crystal  symmetry  functional  net magnetic moment μ [Bohr magnetons per atom]
iridium silicide Ir₃Si  P4/mbm, tetragonal  DFT (r2SCAN)  0.00